DFT results

compound  case  method  remark  shortest bond length O-Al [Å]  longest bond length O-Al [Å]  bond length O-Si (to the adsorbate) [Å]
pristine (0001) facet of α-phase Al2O3  surface O atom (bonded to 2 Al, and to Si of the adsorbate; 0.2 Å above the adsorbate-free surface's top heavy atom) beside intact adsorbed SiH2(NEt2)2, coverage 0.73 per nm²  r2SCAN+rVV10  partly dissociated, with a bond stretched by over 18%  1.85  1.94  1.74